single gas-phase pair of neutral Nb and Ba atoms, pair energy minus the sum of the isolated-atom energies, lowest state found; scalar-relativistic ωB97M-V (remark: not checked against measurements); energy relative to the separated atoms at R = 2.4 Å: -0.350 eV; energy relative to the separated atoms at R = 2.6 Å: -0.825 eV
O vacancy in amorphous Ga–Zn–O with a cation ratio Ga:Zn of 2:1, per-site values, averaged; DD-PBE0 (remark: a learned potential made the glass; not checked against measurements); (2+/0) charge transition level below the CBM: 1.02 eV; energy separation E_C − E_T for the +2/0 transition, each charge state having made any downhill hop: 0.88 eV; E_C − ε(+2/0), both charge states at one site: 1.08 eV
zinc-blende SiGe, Zn interstitial, an ordered alloy, charge +2, atom: Si with 4 Ge at 2.41 to 2.47 Å and 1 Zn at 2.50 Å, 2.5 Å from the defect; r2SCAN ΔSCF (remark: such values missed their lab check; one k-point can split like atoms by about 0.3 eV; the frozen core may make Si's shifts 10 to 20% too large; less sure, as charge may have moved towards the hole); Si 2p XPS chemical shift relative to the defect-free host: 0.78 eV; final-state term of the Si 2p CLS (referenced to the defect-free bulk): -0.06 eV
w-InN with a 180° domain wall on (112̄0), armchair 180° wall, a-lattice strained biaxially by -2%, ⊥ P_s; DFT-PBEsol (remark: not checked against measurements; one structure has almost no gap); domain wall energy density: 269.3 mJ/m²; activation energy per unit area for moving the entire domain wall one step: 252.6 mJ/m²
SnO₂ (P42/mnm) doped on the Sn site at an atomic ratio Zr/(Zr + Sn) = 3.12% (8.6×10²⁰ cm⁻³), periodically repeated neutral dopants, lattice constants fixed at the undoped r2SCAN values, no SOC; DFT-r2SCAN (remark: not checked against measurements); zone-folding-corrected conduction-band group velocity relative to the undoped band's, at the Fermi level that one electron per dopant would give: 0.98; unfolded CB spectral weight at E_F assuming 1 e⁻ per dopant: 96 %; Zr-projected weight of the conduction band at the E_F expected for one electron per dopant: 0.3 %; site-projected conduction-band weight (replaced atom, before doping, at the level reached with one electron per dopant): 1.7 %
Mo(110) with adsorbed HfF₄ and no other surface species or termination layer, intact molecule, surface coverage 0.89 nm^-2; vdW-DF2; minimum Hf-Mo distance between adsorbate Hf and surface Mo: 2.90 angstrom
monoclinic ZrO₂, Te atom occupying an O lattice site, O site with Zr coordination number 3 and average bond distance 2.09 Å, supercell moment 0 μB for charge +2, 1 μB for charge +1, metastable atomic arrangement for charge +1; HISS (remark: it has rearranged away from the named sites; one charge is never the lowest (negative U); this method missed its lab check); (2+/+) charge transition level above the VBM: 3.94 eV; (2+/+) charge transition level below the CBM: 2.20 eV
reaction TiCpCl2* → TiCl2* + (Cp)* on Si-terminated C49-TiSi2(021) (axes a < c < b); harmonic transition-state theory on optB88-vdW//rev-vdW-DF2 (remark: the same calculation in rev-vdW-DF2 missed its lab check on barriers; a much lower path may exist; DFT didn't follow the whole path); common logarithm of the rate constant of the back reaction in s⁻¹ per site, at 300 °C and unit coverages: 8.0
Al₂O₃/In₀.₅Ga₀.₅As(001) with the substrate ending in a cation plane, O atom (bonded to 3 Al at 1.76 to 1.95 Å; 2.6 Å from the defect's centre; 5.6 Å into the amorphous Al2O3 from the interface) at an O vacancy (charge 0; 4.5 Å into the amorphous Al2O3 from the interface) in a stack; r2SCAN ΔSCF on HSE06 geometries (remark: atoms' shifts narrowly missed their lab check; one small model of the interface; the alloy is an ordered stand-in); change in the same atom's O 1s binding energy on introducing the defect: -0.20 eV
amorphous In-Ga-Zn oxide (In:Ga:Zn = 5:1:6), Zn atom (bonded to 4 O; 3.18 Å from the defect) at interstitial H (charge -1; as a hydroxyl; nearest metals In at 2.5 Å, In at 2.6 Å, Zn at 2.6 Å, Zn at 2.7 Å and In at 2.9 Å); LAK on r2SCAN geometries (remark: such values missed their lab check; a learned potential made the glass; it may ionize in a larger cell; metals trap two of the electrons, and in HSE06 such forms are almost never as stable as charge +1; includes a lasting rearrangement of the glass; the sign means little, as η is near 1); C_Q(⁶⁷Zn): -27.6 MHz
a free-standing (111) film of 5 cation layers cut from polar orthorhombic (Pca21) Hf0.5Zr0.5O2, polar axis c, Hf and Zr in alternate planes, with 2 H2O taken up on each face and 1 × (H⁺ taken off on the positive face and H⁺ added on the negative face) per 45 Å² cell; r2SCAN+rVV10 (remark: not checked against measurements); mean bond length of oxygen with 3 cation neighbours on the negatively polarised face: 2.11 angstrom; average partial charge (Bader) of O with cation coordination number 3 at the negative polar surface: -1.32 e; mean bond length of oxygen with 4 cation neighbours on the negatively polarised face: 2.19 angstrom; average partial charge (Bader) of O with cation coordination number 4 at the negative polar surface: -1.35 e; average M–OH bond length for OH attached to 1 metal center at the P− surface: 2.10 angstrom; mean Bader charge on OH bonded to 1 cation at the negative polar face: -0.68 e
Si(100)-(2×1), with one H on each dimer atom versus amorphous SiO2 with 4.1 OH per nm², initial uptake of SiH3(NSi2H6) with no inhibitor, precursor at 10 Pa; transition-state theory on rev-vdW-DF2//r2SCAN+rVV10 (no better than guessing on published processes) (remark: this method missed its lab check on sticking probabilities; first steps on ideal surfaces, not a film's selectivity; one patch of a glass that a learned potential made; the slab has a lower form; this approach missed its lab check on selectivity); log10(uptake rate on H-terminated Si / uptake rate on SiO₂) at 150 °C: -15.1; log10(uptake rate on H-terminated Si / uptake rate on SiO₂) at 250 °C: -12.0; log10(uptake rate on H-terminated Si / uptake rate on SiO₂) at 350 °C: -9.9